DFT results

CaGe<sub>2</sub>O<sub>5</sub> (Pbam) was studied in r²SCAN, where its modulus of elasticity in shear equals 92 GPa and its Young's modulus (Y) equals 234 GPa.
monoclinic bismuth chromite was studied in r²SCAN+U, where its modulus of elasticity in shear equals 83 GPa and its Young's modulus (Y) equals 208 GPa.
palladium diphosphide (C2/c) was studied in r²SCAN+rVV10, where its modulus of elasticity in shear equals 66 GPa and its Young's modulus (Y) equals 169 GPa.
Within r²SCAN+rVV10, BeSc<sub>2</sub>S<sub>4</sub> (Fd-3m) is found to have a modulus of elasticity in shear of 49 GPa and a Young's modulus (Y) of 123 GPa.
MgSnP<sub>2</sub> (P-4m2) was studied in r²SCAN, where its modulus of elasticity in shear equals 30 GPa and its Young's modulus (Y) equals 78 GPa.
Within r²SCAN+rVV10, Sc4As3Te (Cmmm) is found to have a modulus of elasticity in shear of 60 GPa and a Young's modulus (Y) of 146 GPa.
Within r²SCAN, B2 CeAl is found to have a modulus of elasticity in shear of 31 GPa and a Young's modulus (Y) of 79 GPa.
InAl<sub>4</sub>As<sub>5</sub> (P2<sub>1</sub>) was studied in r²SCAN+rVV10, where its modulus of elasticity in shear equals 41 GPa and its Young's modulus (Y) equals 103 GPa.
Pb<sub>2</sub>SnTa<sub>4</sub>O<sub>13</sub> (Cm) was studied in GGA-PBEsol, where its modulus of elasticity in shear equals 75 GPa and its Young's modulus (Y) equals 185 GPa.
Within r²SCAN, Ni<sub>2</sub>MnS<sub>3</sub> (P-3m1) is found to have a modulus of elasticity in shear of 63 GPa and a Young's modulus (Y) of 156 GPa.
Within r²SCAN, AlSnAsO<sub>6</sub> (P312) is found to have a modulus of elasticity in shear of 136 GPa and a Young's modulus (Y) of 339 GPa.
Mg5Al6O14 (P2/m) was studied in r²SCAN, where its modulus of elasticity in shear equals 118 GPa and its Young's modulus (Y) equals 292 GPa.
Pr<sub>3</sub>Os<sub>4</sub>Ge<sub>13</sub> (Pm-3n) was studied in r²SCAN, where its modulus of elasticity in shear equals 68 GPa and its Young's modulus (Y) equals 171 GPa.
Within r²SCAN, In<sub>3</sub>SnO<sub>6</sub> (R-3) is found to have a modulus of elasticity in shear of 52 GPa and a Young's modulus (Y) of 139 GPa.
Within GGA-PBEsol, Cs<sub>2</sub>Na<sub>2</sub>Se (R-3m) is found to have a modulus of elasticity in shear of 5 GPa and a Young's modulus (Y) of 12 GPa.
Within r²SCAN+U, Ba<sub>2</sub>Gd<sub>2</sub>Cu<sub>2</sub>Ti<sub>2</sub>O<sub>11</sub> (Pmc2<sub>1</sub>) is found to have a modulus of elasticity in shear of 74 GPa and a Young's modulus (Y) of 188 GPa.